Calculated properties

amorphous Al2O3 with 7.2 OH per nm², Si atom (in C2H6ClSi; bonded to 2 C and Cl, and to O of the surface) of reacted SiMe2Cl2 (split into C2H6ClSi (on O) and Cl (with no bond to the surface)), coverage 0.90 per nm² by r²SCAN ΔSCF on r²SCAN+rVV10 geometries (remark: not checked against measurements; one small patch, and a learned potential made the glass; the surface is metastable, as it has a lower form; other products may be lower) -> core-level Si 2p3/2 binding-energy shift (relative to Si bonded to 2 C and 2 Cl in gaseous SiMe2Cl2) -0.85 eV, initial-state part of the Si 2p3/2 shift (relative to Si bonded to 2 C and 2 Cl in gaseous SiMe2Cl2) -0.20 eV, final-state (screening) part of the Si 2p3/2 shift (relative to Si bonded to 2 C and 2 Cl in gaseous SiMe2Cl2) -0.65 eV
pristine am-InGaZnO4 surface, Si atom (bonded to 3 H and N; Si-N 1.78 Å) of intact adsorbed trisilylamine, adsorbed at an areal density of 0.86/nm² by HSE06 ΔSCF on r²SCAN+rVV10 geometries (remark: not checked against measurements; one small patch, and a learned potential made the glass; at best metastable, as a reacted form is lower) -> chemical shift of the silicon 2p3/2 binding energy relative to silicon bound to 3 H and N in SiH3(NSi2H6) vapour -0.47 eV
pristine TiN(100), Si atom (in C3H9Si; bonded to 3 C, and to N of the surface) of reacted SiMe3Cl (split into C3H9Si (on N and Ti) and Cl (on Ti)), adsorbed at an areal density of 0.86/nm² by r²SCAN ΔSCF on r²SCAN+rVV10 geometries (remark: not checked against measurements; other products may be lower) -> binding-energy shift ΔE_B of the Si 2p3/2 level from that of Si bound to 3 C and Cl in gaseous (CH3)3SiCl after addition of the adsorbate-free surface's work function φ -2.58 eV, initial-state part of the Si 2p3/2 shift (relative to Si bonded to 3 C and Cl in gaseous SiMe3Cl, after adding the adsorbate-free surface's work function) -0.45 eV, final-state (screening) part of the Si 2p3/2 shift (relative to Si bonded to 3 C and Cl in gaseous SiMe3Cl, after adding the adsorbate-free surface's work function) -2.13 eV
dried a-SiO2 with strained, exposed Si atoms and 1.4 free OH groups per nm², Si atom (bonded to 2 N and 2 C) of intact adsorbed SiMe2(NMe2)2, adsorbed at an areal density of 0.69/nm² by PBEsol ΔSCF on r²SCAN+rVV10 geometries (remark: not checked against measurements; one small patch, and a learned potential made the glass; the surface is metastable, as it has a lower form) -> ΔBE(Si 2p3/2) relative to Si bound to 2 N and 2 C in BDMADMS vapor 1.43 eV